{"compound": "Sc₂LaNa₃Se₆", "space_group": "C2/m", "method": "r²SCAN+rVV10 shifted to the HSE06 gap", "RI (λ = 589 nm, ⊥ ab plane)": 2.49, "refractive index n along [010] at λ = 589 nm": 2.72, "refractive index along the a axis at 589 nm": 2.73}
{"compound": "BaMnSbF", "space_group": "P4/nmm", "method": "r²SCAN+rVV10 shifted to the HSE06 gap", "n_o(589 nm)": 3.20, "n (E ∥ c, λ = 589 nm)": 2.93}
{"compound": "PuCs₂I₂Cl₄", "space_group": "I4/mmm", "method": "r²SCAN+rVV10 shifted to the HSE06 gap", "n_o(589 nm)": 1.90, "n (E ∥ c, λ = 589 nm)": 2.08}
{"compound": "Ni₂Mn₃NbP₆O₂₄", "space_group": "P1", "method": "r²SCAN+U shifted to the HSE06 gap", "RI at 589 nm (55° from the c axis)": 1.85, "refractive index at 589 nm in a direction 39° from the a axis": 1.87, "refractive index at 589 nm in a direction 17° from the b axis": 1.92}
{"compound": "InPb₂KBr₆", "space_group": "R3", "method": "r²SCAN shifted to the HSE06 gap + spin-orbit coupling", "n_o(589 nm)": 2.39, "n (E ∥ c, λ = 589 nm)": 2.31}
{"compound": "In2Te3", "space_group": "P61", "method": "r²SCAN+rVV10 shifted to the HSE06 gap", "n_o(589 nm)": 3.92, "n (E ∥ c, λ = 589 nm)": 3.50}
{"compound": "Rb3HoSb2Te6", "space_group": "C2/m", "method": "r²SCAN+rVV10 shifted to the HSE06 gap", "RI (λ = 589 nm, ⊥ ab plane)": 3.44, "refractive index along the a axis at 589 nm": 5.88, "refractive index n along [010] at λ = 589 nm": 6.12}
{"compound": "Bi₈La₁₀O₂₇", "space_group": "P1", "method": "r²SCAN shifted to the HSE06 gap", "RI at 589 nm (37° from the c axis)": 2.16, "refractive index at 589 nm in a direction 54° from the b axis": 2.22, "refractive index along the a axis at 589 nm": 2.23}
{"compound": "BiCaF₅", "space_group": "C2/c", "method": "r²SCAN shifted to the HSE06 gap + spin-orbit coupling", "RI at 589 nm (9° from the c axis)": 1.57, "refractive index nearly perpendicular to (100) at a wavelength of 589 nm": 1.60, "refractive index n along [010] at λ = 589 nm": 1.60}
{"compound": "LuSnSbO6", "space_group": "P312", "method": "r²SCAN shifted to the HSE06 gap", "n_o(589 nm)": 1.94, "n (E ∥ c, λ = 589 nm)": 1.88}
{"compound": "ThCsS₂F", "space_group": "P2₁/m", "method": "r²SCAN+rVV10 shifted to the HSE06 gap", "refractive index along the a axis at 589 nm": 1.92, "RI (λ = 589 nm, ⊥ ab plane)": 2.06, "refractive index n along [010] at λ = 589 nm": 2.19}
{"compound": "LiGdP2S6", "space_group": "P-1", "method": "r²SCAN shifted to the HSE06 gap", "refractive index at 589 nm in a direction 43° from the b axis": 2.29, "refractive index at 589 nm in a direction 36° from the a axis": 2.39, "RI at 589 nm (33° from the c axis)": 2.52}
{"compound": "BeNa₂H₄", "space_group": "Pnma", "method": "r²SCAN shifted to the HSE06 gap", "refractive index along the a axis at 589 nm": 1.69, "refractive index n along [010] at λ = 589 nm": 1.70, "n (E ∥ c, λ = 589 nm)": 1.70}
{"compound": "RuVCl6", "space_group": "P31m", "method": "r²SCAN+U+rVV10 shifted to the HSE06 gap", "n_o(589 nm)": 2.14, "n (E ∥ c, λ = 589 nm)": 3.61}
{"compound": "C₄H₇BF₂N₂O₂", "space_group": "P2₁/c", "method": "r²SCAN+rVV10 shifted to the HSE06 gap", "refractive index n along [010] at λ = 589 nm": 1.49, "refractive index at 589 nm in a direction 3° from the a axis": 1.56, "refractive index at 589 nm for light polarized nearly perpendicular to the ab plane": 1.92}
{"compound": "CoI₂·2H₂O", "space_group": "P-1", "method": "r²SCAN+U+rVV10 shifted to the HSE06 gap", "refractive index at 589 nm in a direction 24° from the b axis": 1.86, "RI at 589 nm (49° from the c axis)": 2.03, "refractive index at 589 nm in a direction 19° from the a axis": 2.04}
{"compound": "Ga2GeSe6", "space_group": "C2/c", "method": "r²SCAN+rVV10 shifted to the HSE06 gap", "n (E ∥ c, λ = 589 nm)": 2.56, "refractive index n along [010] at λ = 589 nm": 2.74, "n(589 nm) for E ⊥ bc": 2.92}
{"compound": "C₁₆H₁₄", "space_group": "C2/c", "method": "r²SCAN+rVV10 shifted to the HSE06 gap", "refractive index n along [010] at λ = 589 nm": 1.74, "RI at 589 nm (37° from the c axis)": 1.74, "refractive index at 589 nm in a direction 27° from the a axis": 1.76}
{"compound": "(H₃O)Cr(H₅O₂)F₅·2H₂O", "space_group": "Pc", "method": "r²SCAN+U+rVV10 shifted to the HSE06 gap", "refractive index n along [010] at λ = 589 nm": 1.43, "refractive index nearly perpendicular to (100) at a wavelength of 589 nm": 1.45, "RI at 589 nm (3° from the c axis)": 1.46}
{"compound": "Pt₂PdCdO₆", "space_group": "Cmmm", "method": "r²SCAN shifted to the HSE06 gap", "refractive index along the a axis at 589 nm": 2.97, "refractive index n along [010] at λ = 589 nm": 3.02, "n (E ∥ c, λ = 589 nm)": 3.21}
{"compound": "C₈H₁₀Cd₂N₄O₁₀S", "space_group": "P-1", "method": "r²SCAN+rVV10 shifted to the HSE06 gap", "refractive index at 589 nm in a direction 33° from the b axis": 1.53, "refractive index at 589 nm in a direction 8° from the a axis": 1.77, "RI at 589 nm (30° from the c axis)": 1.81}
{"compound": "KEuGe2O6", "space_group": "C2/c", "method": "r²SCAN shifted to the HSE06 gap", "RI at 589 nm (20° from the c axis)": 1.72, "refractive index n along [010] at λ = 589 nm": 1.75, "refractive index at 589 nm in a direction 32° from the a axis": 1.76}
{"compound": "C₆H₁₀O₃", "space_group": "P-1", "method": "r²SCAN+rVV10 shifted to the HSE06 gap", "refractive index at 589 nm in a direction 5° from the a axis": 1.55, "refractive index at 589 nm in a direction 32° from the b axis": 1.66, "RI at 589 nm (48° from the c axis)": 1.98}
{"compound": "Ag2SbBr5", "space_group": "Cm", "method": "r²SCAN+rVV10 shifted to the HSE06 gap", "refractive index at 589 nm in a direction 11° from the a axis": 2.12, "refractive index n along [010] at λ = 589 nm": 2.20, "RI at 589 nm (40° from the c axis)": 2.27}